Simulation summary

Task: estimate the rev-vdW-DF2 result for Al(EtCp) adsorbed on Al-terminated Ni2Al3(10-11).
Answer: d$_{min}$(Al_ads-Al_surf) 2.69 angstrom, longest C-C bond length in the adsorbate 1.53 angstrom and longest Al–C bond in the adsorbed species 2.38 angstrom

Task: estimate the rev-vdW-DF2 result for AlH(CH$_3$)* on Br-precovered Al-terminated γ-TiAl(110) (7.3 Br per nm²) (1.37 nm² surface supercell) (remark: the surface itself rearranges; the layer rearranges into a lower form than its reference; an adsorbed state may be short-lived; the layer has a lower arrangement that the search missed; may include a further rebuilding of the surface).
Answer: d$_{min}$(Al_ads-Al_surf) 2.63 angstrom, shortest Al–Ti bond length between adsorbate and surface 2.85 angstrom, shortest H–Ti bond length between adsorbate and surface 1.85 angstrom, Al-C bond length of the adsorbed species 1.97 angstrom, C-H bond length of the adsorbed species 1.10 angstrom and Al-H bond length of the adsorbed species 1.95 angstrom

Q: What does rev-vdW-DF2 give for Al(CH3)2 adsorbed on Al/Sc-terminated Al3Sc(111) precovered with 8.6 CH3 per nm² (1.16 nm² cell)?
A: The d$_{min}$(Al_ads-Al_surf) is 2.68 angstrom, the longest Al–C bond in the adsorbed species is 2.00 angstrom and the C-H bond length of the adsorbed species is 1.10 angstrom.